- CHF3/GaN(10-10) adsorption system with a bare substrate, coverage 1.01 per nm², intact: r²SCAN+rVV10 deformation energy of the surface 0.03 eV, deformation energy of the adsorbate 0.03 eV, interaction energy of the deformed adsorbate and surface -0.65 eV, nonlocal dispersion term of the adsorption energy -0.21 eV, zero-point energy change on adsorption 0.02 eV, highest harmonic wavenumber of the adsorbate 3127 cm-1
- PH3 adsorbed on fluorinated wurtzite ZnO(0001), with 5.6 bridging F per nm², coverage 0.92 per nm², intact: r²SCAN+rVV10 (remark: the slab has an unscreened polarization field; a bond of the surface opens) deformation energy of the surface 0.46 eV, deformation energy of the adsorbate 0.10 eV, interaction energy of the deformed adsorbate and surface -1.47 eV, nonlocal dispersion term of the adsorption energy -0.18 eV, zero-point energy change on adsorption 0.09 eV, highest harmonic wavenumber of the adsorbate 2501 cm-1
- GaCl3 adsorbed on bare monoclinic ZrO2(-111), coverage 0.75 per nm², intact: r²SCAN+rVV10 deformation energy of the surface 1.18 eV, deformation energy of the adsorbate 1.36 eV, interaction energy of the deformed adsorbate and surface -5.50 eV, nonlocal dispersion term of the adsorption energy -0.47 eV, zero-point energy change on adsorption 0.04 eV, highest harmonic wavenumber of the adsorbate 422 cm-1
- CO/Ge(110):H, with each top-layer Ge bonded to a single H, coverage 0.74 per nm², intact: r²SCAN+rVV10 deformation energy of the surface 0.00 eV, deformation energy of the adsorbate 0.00 eV, interaction energy of the deformed adsorbate and surface -0.10 eV, nonlocal dispersion term of the adsorption energy -0.07 eV, zero-point energy change on adsorption 0.01 eV, highest harmonic wavenumber of the adsorbate 2186 cm-1
- W(CO)6/monolayer WSe2, freestanding, coverage 0.66 per nm², intact: r²SCAN+rVV10 deformation energy of the surface 0.00 eV, deformation energy of the adsorbate 0.00 eV, interaction energy of the deformed adsorbate and surface -0.37 eV, nonlocal dispersion term of the adsorption energy -0.33 eV
- adsorbed methanol on the bare (10-10) surface of ruthenium, coverage 1.09 per nm², intact: r²SCAN+rVV10 deformation energy of the surface 0.02 eV, deformation energy of the adsorbate 0.02 eV, interaction energy of the deformed adsorbate and surface -1.11 eV, nonlocal dispersion term of the adsorption energy -0.25 eV, zero-point energy change on adsorption 0.04 eV, highest harmonic wavenumber of the adsorbate 3628 cm-1